r2SCAN meta-GGA predicts that a vacancy–fluorine defect pair (V_O–F_O) in monoclinic HfO₂ [P2₁/c] (in its lowest form at each charge) (remark: the supercell may bias an open shell's anisotropy; not checked against measurements) has a slope of the formation energy with tensile biaxial strain in the (001) plane (charge 0) of -17 meV/% and a slope of the formation energy with tensile strain under uniaxial stress along [100] (charge 0) of -4 meV/%. r2SCAN meta-GGA predicts that Ta on Al's site in alpha-Al2O3 [R-3c] (in its lowest form at each charge) (remark: the supercell may bias an open shell's anisotropy; not checked against measurements) has a slope of the formation energy with tensile biaxial strain in the (001) plane (charge 0) of -289 meV/% and a slope of the formation energy with tensile strain under uniaxial stress along [100] (charge 0) of -102 meV/%.